Computed values

Q: What does r2SCAN ΔSCF on r2SCAN+rVV10 geometries give for a surface Ti atom (bonded to 5 O, and to O of the adsorbate; 1.6 Å below the adsorbate-free surface's top heavy atom) beside the adsorbed product of the step OH* + HCOOH → O2CH* + H2O on (001)-oriented anatase TiO₂ after surface hydroxylation (4.7 × 10¹⁴ terminal OH groups/cm²) (coverage 0.78 per nm²) (remark: the real surface's full reconstruction is left out; the product may have lower forms; less sure for a transition metal in a compound)?
A: The ΔEB(Ti 2p3/2) relative to the substrate line is 0.13 eV, the initial-state term of ΔEB(Ti 2p3/2) relative to the substrate line is 0.03 eV and the relaxation contribution to the Ti 2p3/2 chemical shift with respect to the substrate peak is 0.10 eV.

Task: estimate the r2SCAN ΔSCF on r2SCAN+rVV10 geometries result for a surface Ti atom (bonded to 5 N, and to C of the adsorbate; 0.1 Å above the adsorbate-free surface's top heavy atom) beside the adsorbed product of the step GaMe3 → GaMe2* + Me* on bare TiN(100) (coverage 0.86 per nm²) (remark: its lab check passed, but had no case like this; the program warned about the relaxation's electronic state; the product may have lower forms).
Answer: ΔEB(Ti 2p3/2) relative to the substrate line 0.42 eV, initial-state term of ΔEB(Ti 2p3/2) relative to the substrate line 0.37 eV and relaxation contribution to the Ti 2p3/2 chemical shift with respect to the substrate peak 0.05 eV

Q: What does RPBE ΔSCF on r2SCAN+rVV10 geometries give for a surface Ti atom (bonded to H and 8 Si, and to C and Al of the adsorbate; level with the adsorbate-free surface's top heavy atom) beside reacted AlHMe2 (split into C2H6Al (on Si and Ti) and H (on Si and Ti)) on TiSi₂(001) (Strukturbericht C54, clean surface) (coverage 0.64 per nm²) (remark: its lab check passed, but had no case like this; the thin slab distorts; the surface is metastable, as it has a lower form; other products may be lower)?
A: The ΔEB(Ti 2p3/2) relative to the substrate line is 0.55 eV.